DFT (r2SCAN) gives P on Si's site next to interstitial O in α-quartz SiO2 (P3221) (charge -1, atom: O with 1 P at 1.58 Å and 1 Si at 1.84 Å, part of the defect) a net Bader charge on O in the ground state of -1.53 e and a Bader charge difference Δq of O (defective minus pristine crystal) of 0.09 e.